Formula  Space group  Case  Functional  Remark  Result
ZnRh5W4  P4/mmm, tetragonal  (101)-oriented surface, 10.9-Å-thick slab  DFT-PBEsol  -  surface energy 3.19 J m-2
D1a Ni4W  -  (101)-oriented surface, 6.0-Å-thick slab  DFT-r2SCAN  -  work function 4.82 eV
NaCuZrTe3  Pnma  (001) surface, 5.4 Å film  HISS  -  E_vac − E_VBM 5.41 eV
AgPd2Bi  P4/mmm  -  PET-MAD-S 1.6 (machine-learned potential)  -  volume 18.5 Å3/atom
hexagonal NiAgO2  P63/mmc, hexagonal  Co atom occupying an Ag lattice site, substitution level 1/8  DFT-r2SCAN  doubtful: the run may have ended in a false, metastable or unconverged electronic or spin state  ΔE_sub 0.12 eV
ZnLaSi  I41md, tetragonal  (110)-oriented surface, 7.5-Å-thick slab  PET-MAD-S 1.6 (machine-learned potential)  -  surface energy 1.15 J m-2
Zn2AgMg5  Fmmm, orthorhombic  Al atom occupying a Zn lattice site, substitution level 1/8  PET-OMAD-S (machine-learned potential)  -  ΔE_sub 0.44 eV
NiZrMg  P-62m, hexagonal  -  r2SCAN+rVV10  -  formation energy -0.18 eV atom⁻¹
AlAg2Ba  -  (11-20) thin film, about 11 Å thick, orientation given in the ordered crystal's axes, with lithium in place of the outermost silver  DFT-HSE06  -  calculated bandgap energy 0.00 eV
MgSc3Fe2  P4/mmm  -  SevenNet-0 (machine-learned potential)  -  lowest zone-center optical phonon frequency (negative if imaginary) 47.18 cm^-1
AuSn4  -  (010) film, about 12 Å thick, with Sb for the outermost Sn  DFT-HSE06  -  work function 4.50 eV
PbKP  P63mc, hexagonal  C atom occupying a P lattice site, x_C = 12.5%  HISS  -  calculated largest energy gap near the Fermi level 0.631 eV; calculated energy gap between occupied and unoccupied states 0.631 eV; total magnetic moment per cell 1 μ_B; largest local magnetic moment (spin contribution) 0.598 μ_B
W3P2N  P-62c, hexagonal  -  DFT-r2SCAN  -  formation energy -0.08 eV atom⁻¹
SnInAu2Cd2  P-4m2, tetragonal  -  DFT-PBEsol  -  volume 22.8 Å3/atom
CuYSrSe3  P21/m, monoclinic  (010)-oriented surface, 8.1-Å-thick slab  mTASK  -  electron affinity 1.91 eV
Cu2Ti  P63/mmc, hexagonal  -  PET-OMat-S (machine-learned potential)  -  volume 13.7 Å3/atom
Ta6CoSn2  P31m  Bi substituting for Sn, 1 in 6  rev-vdW-DF2  -  electronic DOS in a window of about ±0.4 eV centered on the Fermi energy 0.672 states/eV per atom
Zr11Y  P6/mmm, hexagonal  neutral Zr-site vacancy (next to 11 Zr), 36-site supercell, μ_Zr at the Zr-rich limit  DFT (LDA)  doubtful: it includes the strain energy of another functional's geometry  defect formation enthalpy ΔH_f 1.69 eV
Ag2GeS2Te  Imm2  -  DFT-r2SCAN  -  formation energy -0.24 eV atom⁻¹
PbS  P63/mmc  Sn substituting for Pb, 1 in 18  DFT-HSE06  doubtful: it includes the strain energy of another functional's geometry  ΔE_sub 0.49 eV
CaCs2ClI3  Immm, orthorhombic  (010)-oriented surface, 12.1-Å-thick slab  PET-OMAD-S (machine-learned potential)  -  surface energy 0.11 J m-2
AlCu2Co2  I4/mmm, tetragonal  (101)-oriented surface, 8.2-Å-thick slab  PET-OMat-S (machine-learned potential)  -  surface energy 1.86 J m-2
MoHfO4  Cmmm, orthorhombic  (100)-oriented surface, 13.4-Å-thick slab  r2SCAN+rVV10  -  total magnetic moment per atom 0.33 μB per atom
Cs2Fe4SbP3  Amm2  -  PBEsol+DMFT  -  largest long-lived d-shell local moment in the paramagnetic state 0.476 μ_B; maximum instantaneous local moment of a d shell 1.779 μ_B; quasiparticle mass enhancement 1.585
MoWS3Te  Cm, monoclinic  two-dimensional structure, 2 layers thick  HSE06@PBE  -  calculated bandgap energy 0.93 eV
NiAs-type CoSb  -  Ga atom occupying a Sb lattice site, substitution level 1/16  DFT-PBEsol  -  electronic DOS in a window of about ±0.4 eV centered on the Fermi energy 0.741 states/eV per atom
Fe6Co4PdNi  P4mm  Mn substituting for Fe (site 6 of 6), 8.33% Mn  DFT-PBEsol  -  electronic DOS in a window of about ±0.4 eV centered on the Fermi energy 0.916 states/eV per atom; spin polarization near E_F -57.14 %; total magnetic moment per cell 48.99 μ_B; largest local magnetic moment (spin contribution) 2.969 μ_B
orthorhombic perovskite YLaO3  -  (100)-oriented surface, 9.1-Å-thick slab  DFT-PBEsol  -  electron affinity 2.08 eV
tetragonal YSi2  -  Gd atom occupying an Y lattice site, substitution level 1/10  DFT-r2SCAN  -  electronic DOS in a window of about ±0.4 eV centered on the Fermi energy 0.429 states/eV per atom; spin polarization near E_F -0.79 %; total magnetic moment per cell 6.929 μ_B; largest local magnetic moment (spin contribution) 6.799 μ_B
PtS2  R-3m, rhombohedral  two-dimensional structure, 3 layers thick  SCAN  -  E_vac − E_VBM 6.02 eV
CrB-type YSi  -  In atom occupying a Si lattice site, substitution level 1/16  HSEsol  -  electronic DOS in a window of about ±0.4 eV centered on the Fermi energy 0.436 states/eV per atom
SrCoSeO6  P312  (11-20) surface, 9.7 Å film  r2SCAN+rVV10  -  electron affinity 6.19 eV